First-principles data

MgAg4In (space group C2/m) by Meep, on r²SCAN -> wire-grid extinction ratio at 248 nm 10.6 dB, wire-grid transmittance at 248 nm 36 %
orthorhombic MgAl2GeN4 (space group No. 31) by DFT-HSE06 -> calculated band gap 4.85 eV
Hg2BeTe3 (space group Cc) by DFT-HSE06 -> calculated band gap 1.17 eV
Hf5N4 (space group R-3m) by Eliashberg theory (on r²SCAN's linear response, with PBEsol's spin-orbit correction) -> coherence length without defects in r2SCAN, with any correction for spin-orbit coupling 22 nm, product of λ and the phonons' mean square energy in r2SCAN, with any correction for spin-orbit coupling 877 meV², logarithmic mean energy of the phonons that couple in r2SCAN, with any correction for spin-orbit coupling 16.8 meV
orthorhombic YCu6In6 (space group No. 71) by r²SCAN with the coupling to phonons -> Sommerfeld coefficient γ in r2SCAN, with any correction for spin-orbit coupling 8.13 mJ/(mol K²)
stannite-type Ag2ZnSnS4 by DFT-r2SCAN -> lattice thermal conductivity in its best direction at 300 K by the Boltzmann equation in r2SCAN 1.58 W/(m K)
tetragonal La2Ni4ZnGe3 (space group No. 99) by DFT-PBEsol -> calculated band gap 0.00 eV
tetragonal PdPt8 (space group No. 139) by DFT-r2SCAN (remark: the magnetic order is undecided) -> magnetic moment 0.34 μB per atom
tetragonal NaCd2InTe4 (space group No. 121) by Boltzmann equation in r²SCAN -> share of the lattice thermal conductivity that is tunnelling between modes at 300 K by the Boltzmann equation in r2SCAN 5.20 %, ratio of the best direction's lattice thermal conductivity to the worst's at 300 K by the Boltzmann equation in r2SCAN 1.07, lattice thermal conductivity in its worst direction at 300 K by the Boltzmann equation in r2SCAN 1.38 W/(m K), mean width of the phonons, as a share of their frequency, at 300 K by the Boltzmann equation in r2SCAN 2.39 %, mean lattice thermal conductivity in r2SCAN at 300 K 1.44 W/(m K)
orthorhombic KTaB2O6 (space group No. 31) by DFT-HSE06 -> calculated band gap 5.27 eV
monoclinic SiTeSe (space group No. 14) by r²SCAN+D4 -> density 4.16 g/cm³, energy above competing phases 14 meV/atom
ZnMoN2 (space group P63/mmc) by DFT-r2SCAN -> lattice thermal conductivity along a at 300 K by the Boltzmann equation in r2SCAN 18.31 W/(m K), lattice thermal conductivity along b at 300 K by the Boltzmann equation in r2SCAN 18.31 W/(m K), lattice thermal conductivity along c at 300 K by the Boltzmann equation in r2SCAN 5.99 W/(m K), free path beyond which half of the heat is carried at 300 K by the Boltzmann equation in r2SCAN 13.6 nm, mean lattice thermal conductivity with one isotope of each element at 300 K by the Boltzmann equation in r2SCAN 15.53 W/(m K), share of the heat-carrying phonons' scattering that is by four-phonon collisions at 300 K by the Boltzmann equation in r2SCAN 16.4 %
YNiIr2Si2 (space group Imma) by DFT-r2SCAN -> shear modulus 103 GPa, Young's modulus 263 GPa
orthorhombic ZrRh (space group No. 63) by anisotropic Eliashberg theory in r²SCAN -> superconducting temperature by anisotropic Eliashberg theory in r2SCAN, with any correction for spin-orbit coupling 0.0 K
tetragonal LiPdTl4 (space group No. 140) by r²SCAN, intrinsic part, bands filled at 300 K -> spin Hall conductivity in r2SCAN with the spin along its own flow 548 ħ/e S/cm, spin Hall conductivity in r2SCAN -9 ħ/e S/cm
orthorhombic Y3Al4 (space group No. 71) by DFT-r2SCAN -> formation energy -0.50 eV per atom